Computed values

1. As1 Na3 Se3 in P2₁3, No. 198, (001) plane strained biaxially by -2.4%: PET-MAD-S 1.6 (machine-learned potential) energy relative to the unstrained cell 3.780 meV/atom, mean in-plane stress, positive in tension -1.052 GPa
2. YAlO₃ (yttrium orthoaluminate) in R3̄c, No. 167, (0001) plane strained biaxially by +0.5%: PW91 energy relative to the unstrained cell 0.715 meV/atom, mean in-plane stress, positive in tension 2.357 GPa
3. Bi1 Cd1 Cl1 S2 in Pnma, No. 62, (100) plane strained biaxially by -2%: PET-OMat-S (machine-learned potential) energy relative to the unstrained cell 3.027 meV/atom, mean in-plane stress, positive in tension -1.024 GPa
4. wurtzite magnesium oxide, ε_biax = +2% in the (101̄0) plane, all other strains zero: rigid-ion Morse (force field) energy relative to the unstrained cell 7.066 meV/atom, mean in-plane stress, positive in tension 4.516 GPa
5. Mo2 Se8 Ta1 W1 in Pmm2, No. 25, (010) plane strained biaxially by -1.2%: PBE+D3(BJ) energy relative to the unstrained cell 4.213 meV/atom, mean in-plane stress, positive in tension -2.737 GPa
6. F5 Li2 Mn1 in C2/c, No. 15, [010] axis strained uniaxially by -1%: CHGNet 0.3.0 (machine-learned potential) (remark: not the ground state) energy relative to the unstrained cell 0.154 meV/atom, uniaxial stress, positive in tension -0.440 GPa
7. Li2BaTa2O7 in I4/mmm, -0.75% uniaxial strain along [110]: PBEsol energy relative to the unstrained cell 0.554 meV/atom, uniaxial stress, positive in tension -1.870 GPa
8. chalcopyrite zinc germanium arsenide in I4̄2d, No. 122, [001] axis strained by +1.5%, remaining dimensions unchanged: PBE energy relative to the unstrained cell 1.433 meV/atom, uniaxial stress, positive in tension 1.339 GPa